First-principles data

We ran CHGNet 0.3.0+D3(BJ) (machine-learned potential) on WMoSe4 in C2/m (-3% uniaxial strain along [010]) and found that its atomic volume is 19.7 Å³ per atom.
We ran revTPSS on CsSb in F-43m (remark: doubtful: it includes the strain energy of another functional's geometry) and found that its ΔE relative to P212121 is 1228 meV atom⁻¹.
We ran DFT-PBEsol on ZnSnBi2 in R3m (+3% shear strain between [11-20] and [0001]) and found that its theoretical E_gap is 0.00 eV.
We ran DFT-PBEsol on YMnCo in Imma (-1% biaxial strain in the (001) plane) and found that its net spin moment is 0.80 Bohr magnetons per atom.